Computed values

We ran r²SCAN on an O atom (bonded to 2 In, 1 Ga and 1 Zn; 3.04 Å from the defect) at interstitial H (charge +1; as a hydroxyl; nearest metals Zn at 2.3 Å, Zn at 2.4 Å, In at 2.6 Å, Zn at 2.7 Å and Ga at 2.9 Å) in amorphous InGaZnO4 of low density (4.75 g/cm³) (remark: not checked against measurements; a learned potential made the glass; without the cell's charged background, about 0.2 eV higher per unit of positive charge; with the core hole its sign may differ) and found that its initial-state O 1s binding-energy shift (relative to its element's mean in the defect-free film) is 0.02 eV and its initial-state O 1s binding-energy shift (relative to the same atom without the defect) is 0.27 eV.